DFT results

hybrid DFT (HSE06) predicts that Mg on Si's site next to vanadium (V, which isn't a vacancy) on Si's site in 4H-SiC [P63mc] (4H polytype, charge 0, spin 1/2, on the hexagonal site of Si and the quasi-cubic site of Si, about C1 symmetry, nucleus: V with 4 C at 1.82 to 1.94 Å, part of the defect, 4.98 Å from the atom with the most spin) has a ∫(ρ↑ − ρ↓) dV over the atom's Voronoi cell of 0.001 electrons and a d-orbital spin population in the atom's PAW sphere of 0.001 electrons.

r²SCAN on HSE06 geometries gives Sc on Hf's site next to Ta on Hf's site in HfO2 [Pca21] (charge +1, spin 1/2, about C1 symmetry, nucleus: Ta with 7 O at 1.89 to 2.21 Å, part of the defect, 3.48 Å from the atom with the most spin) (remark: the electron may be partly the host's own) a ∫(ρ↑ − ρ↓) dV over the atom's Voronoi cell of -0.001 electrons.

r²SCAN on HSE06 geometries predicts that substitutional Ga neighboring interstitial Co in Si-I (charge 0, spin 1, about C3v symmetry, nucleus: Si with 4 Si at 2.34 to 2.39 Å and 1 Co at 2.45 Å, 2.45 Å from the atom with the most spin, mean of 3 alike) has a ∫(ρ↑ − ρ↓) dV over the atom's Voronoi cell of 0.030 electrons.

PBEsol on HSE06 geometries gives Sc substituting for Hf neighboring Y substituting for Hf in ordered Hf0.5Zr0.5O2 [Pc] (polar orthorhombic phase, Hf and Zr in alternate (001) planes, charge -1, spin 1/2, about C1 symmetry, nucleus: Y with 7 O at 2.16 to 2.43 Å, part of the defect, 2.43 Å from the atom with the most spin) (remark: this charge is never the stable one) a ∫(ρ↑ − ρ↓) dV over the atom's Voronoi cell of 0.004 electrons.